Simulation summary

crystal & space group & functional & result \\
\hline
BiUTe & No. 139 & r2SCAN+rVV10 & formation enthalpy -0.8 eV/atom \\
Cs₂ZrF₆ & No. 164 & r2SCAN0 & computed lowest direct bandgap 10.61 eV; mass density 4.47 g/cm^3; energy relative to the most stable decomposition products -31 meV atom⁻¹ \\